At the RPBE//r2SCAN+rVV10 level, the etch step COF2(g) → COF (on 1 In and 1 O) + F (on 2 In), with the surface's In-O parted (COF2 breaking its C-F bond) on bare (111)-oriented bixbyite In2O3 surface (1.78 nm² cell) (remark: not checked against measurements) shows a relative energy of the product (separated reactants = 0) of -1.43 eV.
At the r2SCAN+rVV10//rev-vdW-DF2 level, the surface reaction MoO2(a) → MoO(a) + O(a) on the Si termination of Mo3Si(110) in the presence of 14.8 preadsorbed Si atoms per nm² (1.35 nm² cell) (remark: this method puts whole depositions too far uphill; the surface itself rearranges; a ligand has nearly left the adsorbed molecule; an adsorbed state may be short-lived; the layer has a lower arrangement that the search missed) shows a ΔE_r (each adsorbed species calculated separately) of -1.22 eV.
According to rev-vdW-DF2 on r2SCAN+rVV10 geometries, the reaction In-O + HCl → In-Cl + H-O of one molecule with one In-O bond in InGaZnO4 with an amorphous structure (at one 2.12 Å bond picked for a low transition state, with the attacked In bonded to 6 O, and the leaving O to 1 Zn and 2 In at angles of 116° and 138° to the bond) (remark: the same calculation in r2SCAN+rVV10 missed its lab check on reaction energies; a learned potential made the glass; other bonds change too; the search is unsure in glasses with a metal; the molecule falls apart with no barrier) has a ΔE_r with respect to the isolated gas molecule and the empty glass host (exothermic if < 0) of 0.02 eV.
At the RPBE//r2SCAN+rVV10 level, the reaction CH2* → CH* + H* (decomposition of an adsorbed fragment; the group's H moves to a surface Ge atom that is bonded to its site) bridging neighbouring atoms of two dimers in one row (Ge and Ge) on (001)-(2×1) surface of Ge, clean away from the reaction site (2.56 nm² cell) (remark: not checked against measurements; other bonds change too; the surface rearranged as it relaxed) shows an energy of reaction of 0.71 eV.
According to r2SCAN on r2SCAN+rVV10 geometries, the reaction Si-O + HBr → Si-Br + H-O of one molecule with one Si-O bond in amorphous SiOₓ with x = 1.75 (modelled as Si40O70) (lowest found in a search over such bonds) (remark: the same calculation in r2SCAN+rVV10 missed its lab check on reaction energies; the glass is a bond-switching model) has a ΔE_r with respect to the isolated gas molecule and the empty glass host (exothermic if < 0) of -0.12 eV.
According to rev-vdW-DF2//r2SCAN+rVV10, the etch step (*N)(*O)2Si(NH2) + HF(g) + NH3(g) → (*O)2SiF(NH2) + *NH + NH3(g) (HF breaking the Si-N back bond, with NH3 as the proton's relay) on amorphous Si2N2O with 1.7 NH2, 3.4 OH and 3.4 NH per nm² (at the Si that starts bonded to O at 1.63, O at 1.64, N at 1.71 and N at 1.72 Å, whose 1.72 Å bond breaks, 1.18 nm² cell) (remark: not checked against measurements; one patch of a glass that a learned potential made; one site of one small amorphous model; the surface is metastable, as it has a lower form) has a reaction energy E_rxn (separated reactants to separated products, best of the sites sampled) of -0.53 eV.
According to HSE06-D3(BJ)//r2SCAN+rVV10, the ligand transfer F* + SiCl4 → Cl* + SiFCl3, which hands Cl to a top Zr atom (originally bonded to 5 F and 3 O; already with 1 Cl in place of as many F) on fluorinated monoclinic ZrO2(-111), with 18.0 F per nm² (1.33 nm² cell) (remark: not checked against measurements; the product has a lower form; the starting surface has a lower form; the surface is metastable, as it has a lower form) has a reaction energy ΔE = E(separated products) − E(separated reactants) of 1.00 eV and an E_des of the gaseous product of 0.99 eV.
At the PBE0-D3(BJ) on r2SCAN+rVV10 geometries level, the reaction As-Se + H2 → As-H + H-Se of one molecule with one As-Se bond in As2Se3 with an amorphous structure (at one 2.46 Å bond picked as typical, with the attacked As bonded to 3 Se, and the leaving Se to 1 Se and 1 As at an angle of 108° to the bond) (remark: the same calculation in r2SCAN+rVV10 missed its lab check on reaction energies; a learned potential made the glass) shows a ΔE_r with respect to the isolated gas molecule and the empty glass host (exothermic if < 0) of 0.13 eV.
At the RPBE//rev-vdW-DF2 level, the conversion of adsorbed H2O to adsorbed OH plus adsorbed hydrogen on Ir(211) covered beforehand by 1.6 hfac per nm² (1.82 nm² cell, hfac: hexafluoroacetylacetonate) (remark: not checked against measurements) shows a ΔE_r (each adsorbed species calculated separately) of -0.51 eV.
According to RPBE//rev-vdW-DF2, the reaction cyclo[C(CH2)CCHCHCH]* → cyclo[C(CH)CCHCHCH]* + H* on Si-terminated PtSi(011) (axes b < a < c) precovered with 15.8 Si per nm² (1.58 nm² cell) (remark: not checked against measurements; the surface itself rearranges; the layer rearranges into a lower form than its reference; an adsorbed state may be short-lived; the search may have missed a lower arrangement of the layer) has a ΔE_r (each adsorbed species calculated separately) of 0.46 eV.
According to rev-vdW-DF2, the loss of chlorine from Al(N(CH3)2)3Cl* to form Al(N(CH3)2)3* and Cl* on aluminum-terminated NiAl(100) (remark: this method puts whole depositions too far uphill) has a ΔE_r (each adsorbed species calculated separately) of -0.20 eV.
At the r2SCAN+rVV10 level, the etch step (*Ge)(*Si)(*SiF)GeF + F2(g) → (*Si)(*SiF)GeF2 + *GeF (F2 breaking the Ge-Ge back bond) on (2×1)-reconstructed Si0.5Ge0.5(100) surface with each dimer atom terminated by one fluorine atom (at the Ge that starts bonded to F at 1.75, Si at 2.40, Si at 2.47 and Ge at 2.43 Å, whose 2.43 Å bond breaks, 1.22 nm² cell) (remark: not checked against measurements; one random arrangement of the alloy) shows a relative energy of the product (separated reactants = 0) of -5.71 eV.
At the optB88-vdW//rev-vdW-DF2 level, dissociation of adsorbed Al(C2H5)I2 into Al(C2H5)I* and I* on Al-terminated ZrAl3(110) (D0₂₃ structure) (remark: this method puts whole depositions too far uphill) shows a ΔE_r (each adsorbed species calculated separately) of -0.22 eV.
At the rev-vdW-DF2 level, Zn(hfac)(ads) → Zn(ads) + hfac(ads) on Cu(111) (hfac: hexafluoroacetylacetonate) (remark: this method puts whole depositions too far uphill) shows a ΔE_r (each adsorbed species calculated separately) of 0.82 eV.
At the rev-vdW-DF2//r2SCAN+rVV10 level, the reaction O-H* + TiCl4 → O-TiCl3* + HCl (first ligand exchange) on TiN(111), with a full layer of O in the places of the next N, and H on one O in three (0.93 nm² cell) (remark: not checked against measurements; a structure isn't fully relaxed) shows a net reaction energy including product desorption, from separated reactants to separated products of -0.20 eV and a product desorption energy of 0.38 eV.
At the RPBE//rev-vdW-DF2 level, the elementary step SiHCl3* → SiHCl2* + Cl* on the Ir-precovered (19.1 per nm²) Si-terminated IrSi(011) surface, axes b < a < c (1.57 nm² cell) (remark: not checked against measurements; the surface itself rearranges; it may split as it lands; an adsorbed state may be short-lived) shows a ΔE_r (each adsorbed species calculated separately) of -1.19 eV.
According to r2SCAN+rVV10//rev-vdW-DF2, the reaction CH3NH* → CH2NH* + H* on Pt(111) (remark: not checked against measurements) has a ΔE_r (each adsorbed species calculated separately) of -0.38 eV.
According to RPBE//rev-vdW-DF2, the reaction SiHN(CH3)2* → SiN(CH3)2* + H* on Co/Si-terminated CoSi2(110) (remark: not checked against measurements) has a ΔE_r (each adsorbed species calculated separately) of -0.34 eV.
According to optB88-vdW//rev-vdW-DF2, the reaction CO* → C* + O* on Al/Cu-terminated η2-CuAl(001) (axes b < c < a) (remark: not checked against measurements) has a ΔE_r (each adsorbed species calculated separately) of -1.06 eV.
At the r2SCAN+rVV10 level, the reaction Si-N + HBr → Si-Br + H-N of one molecule with one Si-N bond in amorphous Si4O5N2 (at one 1.73 Å bond picked as typical, with the attacked Si bonded to 2 O and 2 N, and the leaving N to 3 Si at angles of 107° and 129° to the bond) (remark: this method missed its lab check on reaction energies; a learned potential made the glass; the attacked bond doesn't fully break) shows a ΔE_r with respect to the isolated gas molecule and the empty glass host (exothermic if < 0) of 1.39 eV.
According to HSE06-D3(BJ)//r2SCAN+rVV10, the ligand transfer F* + Ga(NMe2)3 → NMe2* + GaF(NMe2)2, which hands NMe2 to a top Al atom (originally bonded to 3 O and 3 F) on fluorinated (0001)-oriented alpha-phase Al2O3, fluorine areal density 15.3×10¹⁴ cm⁻² (1.37 nm² cell) (remark: not checked against measurements; a surface atom is also pulled from its site; the product has a lower form) has a reaction energy ΔE = E(separated products) − E(separated reactants) of 2.68 eV.
At the RPBE//r2SCAN+rVV10 level, the etch step (*F)(*NH)AlF2 → the surface without it + AlF3(g) (AlF3 leaving; once the site has reacted with 3 HF) on bare AlN(10-10) slab (0.93 nm² cell) (remark: not checked against measurements; it's only for a move to another site; the initial surface has a lower form) shows an E(adsorbed products) − E(reactants), before desorption of -1.19 eV.
At the RPBE//r2SCAN+rVV10 level, the ligand transfer F* + HBr → Br* + HF, which hands Br to a top Al atom (originally bonded to 5 F) on α-AlF3(01-12) at its fivefold site (1.92 nm² cell) (remark: not checked against measurements; the ligand ends on another atom) shows a reaction energy ΔE = E(separated products) − E(separated reactants) of 0.48 eV.
According to RPBE//rev-vdW-DF2, the elementary step CH3CH* → CH3* + CH* over Si/Ti-terminated C54-TiSi2(131) with lattice axes ordered a < b < c (remark: not checked against measurements) has a ΔE_r (each adsorbed species calculated separately) of 0.15 eV.